Q: What does r2SCAN+rVV10 give for Ca/Ge co-substituted wurtzite AlN with cation-site fractions of 25% Ca and 25% Ge (zero pressure, one Al24Ca12Ge12N48 SQS)?
A: The mean atomic charge of Ca from Bader analysis is 1.45 e.

Task: estimate the r2SCAN+rVV10 result for monoclinic HfO2 (P21/c) alloyed with Ca and W at 3.12% and 3.12% of the metal sites, respectively (zero pressure, one Hf30CaWO64 SQS).
Answer: mean atomic charge of Ca from Bader analysis 1.57 e, mean atomic charge of Hf from Bader analysis 2.72 e, mean atomic charge of W from Bader analysis 3.13 e and mean atomic charge of O from Bader analysis -1.35 e

Task: estimate the r2SCAN+rVV10 result for polar orthorhombic (Pca21) ZrO2 with Ca on 6.25% of the cation sites and compensating vacancies on 3.12% of the O sites (clamped to the polar phase's (111) plane at 0% biaxial strain, in its own lowest orientation, one quasi-random Zr30Ca2O62 cell) (remark: the best-oriented polar phase is strongly distorted).
Answer: mean atomic charge of Ca from Bader analysis 1.60 e, mean atomic charge of Zr from Bader analysis 2.69 e and mean atomic charge of O from Bader analysis -1.35 e